Computed values

Within MACE-MPA-0 (machine-learned potential), TiWMoNi (F-43m) is found to have a formation energy per atom of -0.07 eV atom⁻¹.